Computed values

| Compound | Space group | Case | Theory | Result |
|---|---|---|---|---|
| orthorhombic ruthenium diboride | - | - | LAK | density of states N(E) averaged over approximately EF ± 0.4 eV 0.221 states/eV per atom |
| SnGe3 | P-4m2 | - | r2SCAN | density of states N(E) averaged over approximately EF ± 0.4 eV 0.047 states/eV per atom; mixing energy relative to Ge and Sn in the Fd-3m structure 48.93 meV atom⁻¹ |
| Hf3ZrTi4Si8 | Pm | - | PBEsol | density of states N(E) averaged over approximately EF ± 0.4 eV 0.362 states/eV per atom |
| SnCdSe2 | P4/mmm | Al_{Cd} defect, 1 in 8 | r2SCAN | density of states N(E) averaged over approximately EF ± 0.4 eV 0.161 states/eV per atom |
| CoIr3 | Pm-3m | - | PBEsol | density of states N(E) averaged over approximately EF ± 0.4 eV 1.375 states/eV per atom; mixing energy relative to Ir and Co in the Fm-3m structure 37.96 meV atom⁻¹ |
| NbMo3Se8 | Pmm2 | neutral Mo vacancy (site 3 of 3), 24-atom cell | vdW-DF2 | density of states N(E) averaged over approximately EF ± 0.4 eV 0.655 states/eV per atom |
| Na4RuPtSb4 | P-1 | neutral Pt-on-Na antisite (15-fold site), 30-atom cell | PBE | density of states N(E) averaged over approximately EF ± 0.4 eV 0.486 states/eV per atom |
| ZrTiNb | P-6m2 | - | optB88-vdW | density of states N(E) averaged over approximately EF ± 0.4 eV 1.458 states/eV per atom |